DFT results

Q: What does vdW-DF2 give for Pd2CuAl(100) (No. 139) (slab thickness = 8.0 Å)?
A: The vacuum work function is 4.66 eV.

Q: What does GGA-PBEsol give for a substitutional Hg impurity at the Al site in Heusler NbCo2Al (substituted fraction x = 1/8)?
A: The unit-cell parameter a is 5.916 Å, the ⟨d⟩ from the doped site to its 8 NNs is 2.658 Å and the ΔV_atom/V_atom is 1.046 %.

Q: What does r²SCAN give for W2Mo2NbCrC6 (No. 8)?
A: The formation energy per atom is -0.14 eV/atom.

Task: estimate the vdW-DF-C09 result for a substitutional Al impurity at the Zn site in Sc3Cu2Zn3 (No. 189) (substituted fraction x = 1/9) (remark: doubtful: it includes the strain energy of another functional's geometry).
Answer: substitutional energy -0.40 eV

Task: estimate the HSE06 result for ordered FeSi0.875Ge0.125 (No. 146) (remark: doubtful).
Answer: effective mass of electrons 3.59 m_0

Task: estimate the GGA-PBEsol result for RhCu5(010) (No. 12) (slab thickness = 7.3 Å).
Answer: density of states N(E) averaged over approximately EF ± 0.2 eV 0.573 states/eV per atom

Q: What does r2SCAN+rVV10 give for MnFe3Se4F4 (P3m1)?
A: The density of states N(E) averaged over approximately EF ± 0.4 eV is 0.542 states/eV per atom, the spin polarization around the Fermi energy is -26.46 % and the maximum local spin moment is 4.037 μ_B.

Task: estimate the HSE06 result for ZrGeO4(110) (No. 141) (slab thickness = 11.9 Å).
Answer: surface energy 1.13 J/m²

Task: estimate the SCAN+rVV10 result for ordered Rb0.5K0.5C(010) (No. 62) (slab thickness = 5.7 Å).
Answer: electron affinity χ 0.50 eV

Task: estimate the HSE06 result for Bi substituting for Se in MnSe (P4/nmm) (1 in 16).
Answer: calculated max. energy gap near EF 1.385 eV and calculated electronic gap between occupied and empty levels 0.000 eV
In the lab, undoped MnSe (NaCl type, Fm-3m) shows a band gap of 2.5 eV.

Q: What does r2SCAN+rVV10 give for a neutral O interstitial in NiCu3 (P4/mmm) (32-atom cell, Ni-rich)?
A: The ΔEf is 0.39 eV.

Task: estimate the HSE06+D3 result for a sheet of ordered W0.5Mo0.5S2 (No. 7) (1 monolayer).
Answer: effective mass of electrons 0.36 m_0

Task: estimate the r²SCAN result for Ba2CaTi3F18 (No. 71).
Answer: volume 20.5 Å³/atom

Q: What does r²SCAN give for a substitutional Cu impurity at the Ni site (site 3 of 3) in Ca2IrNi4Sb3 (No. 21) (substituted fraction x = 1/12)?
A: The density of states N(E) averaged over approximately EF ± 0.4 eV is 0.762 states/eV per atom.

Task: estimate the GGA-PBEsol result for substitutional Lu in alpha-Sn (No. 227) (substituted fraction x = 1/32) (remark: doubtful).
Answer: substitutional energy 1.02 eV

Task: estimate the HSE06 result for BaZn (P63/mmc) (remark: doubtful: it includes the strain energy of another functional's geometry).
Answer: formation energy per atom -0.18 eV/atom